Computed values

- HF on unpassivated TaC(100), molecular adsorption, coverage 0.78 nm⁻²: r2SCAN+rVV10 (remark: at best metastable, as a reacted form is lower in r2SCAN+rVV10) closest bonding distance of adsorbate F to surface Ta 2.42 Å, largest F-H bond length change, adsorbed minus free molecule 0.053 Å
- WF₆ adsorbed on the clean Ta(110) surface, molecular adsorption, coverage 0.81 nm⁻²: r2SCAN+rVV10 (remark: at best metastable, as a reacted form is lower in r2SCAN+rVV10) closest bonding distance of adsorbate F to surface Ta 2.08 Å, largest W-F bond length change, adsorbed minus free molecule 0.277 Å
- MoF₆ on Ta-ended bare θ-TaN(0001), molecular adsorption, coverage 1.12 nm⁻²: vdW-DF2 (remark: partly dissociated, with a bond stretched by over 18%; the surface is metastable, as it has a lower form; at best metastable, as a reacted form is lower in r2SCAN+rVV10) closest bonding distance of adsorbate F to surface Ta 2.02 Å